First-principles data

crystal; symmetry; functional; remark; net magnetization [μ_B/atom]; measured
ZrNbAl; Cmmm, orthorhombic; DFT-r2SCAN; -; 0.00; -
MnNi3; P6_3/mmc, hexagonal; DFT-PBEsol; -; 1.11; MnNi3 (Cu3Au type, Pm-3m): saturation moment per atom = 1.1 μB (0 K, ordered)
Ba2GeSiP4; P41212; DFT-r2SCAN; -; 0.00; -
MgCrF7; Imma, orthorhombic; r²SCAN+U; the magnetic order is undecided; 0.11; -
Cd4SnAs4; P-43m, cubic; r²SCAN+rVV10; -; 0.00; -
Ag3Sn5Bi2; P-3m1, trigonal; r²SCAN+rVV10; -; 0.00; -
GaSe; P-6m2, hexagonal; r²SCAN+rVV10; -; 0.00; -
Ni2TiSiO6; Pm, monoclinic; r²SCAN+U; the magnetic order is undecided; 0.05; -
Sn2Nb2O5; P2_1/c, monoclinic; r²SCAN+rVV10; -; 0.00; -
Bi2MnFeO6; P1, triclinic; DFT-r2SCAN; the magnetic order is undecided; 0.40; -
Al(NO3)2F; Fdd2; r²SCAN+rVV10; -; 0.00; -
Cr8B; Cmcm; DFT-r2SCAN; -; 0.00; -
Ru4B; P6_3/mmc, hexagonal; DFT-r2SCAN; -; 0.00; -
Ca2MnAl3; P4332; DFT-r2SCAN; -; 0.00; -
Ge3MoN4; P-1, triclinic; DFT-r2SCAN; -; 0.00; -
MgSnP2; Pmc2_1, orthorhombic; DFT-r2SCAN; -; 0.00; -
SrIr2O5; Pm; DFT-r2SCAN; the magnetic order is undecided; 0.05; -
ordered In0.5Ga0.5O; Amm2, orthorhombic; r²SCAN+rVV10; -; 0.00; -
LiI; P6_3/mmc, hexagonal; DFT-r2SCAN; -; 0.00; -
Cd3Cr9TeS15; Pm, monoclinic; DFT-r2SCAN; -; 1.00; -
Cu5FeSc6O13; P3m1, trigonal; r²SCAN+U; -; 0.00; -
NiCr3O6; R3; r²SCAN+U; -; 0.00; -
Li4ZrO3(O2); C2/m, monoclinic; r²SCAN+rVV10; -; 0.00; -
MgSO2; P-1; r²SCAN+rVV10; -; 0.00; -
Pt2TiGe; Pmmn, orthorhombic; DFT-r2SCAN; -; 0.00; -
Zn3BN3; R-3, rhombohedral; DFT-r2SCAN; -; 0.00; -
BaCaRe2O6; P42/nmc; DFT-HSE06; -; 0.00; -
MnS2; I-42d; r²SCAN+rVV10; -; 1.00; -
YC; Pnma; r²SCAN+rVV10; -; 0.00; -
SrTaCu2As3; C2, monoclinic; DFT-r2SCAN; -; 0.00; -
Pb3Ti2O7; I4/mmm, tetragonal; DFT-r2SCAN; -; 0.00; -
LaYIrO5; C2/m, monoclinic; DFT-r2SCAN; -; 0.00; -